With vdW-DF-cx, we obtain for SbTeSe₂ (space group P1, triclinic) a mass density of 5.72 g/cm³ and an energy relative to competing phases of 111 meV/atom.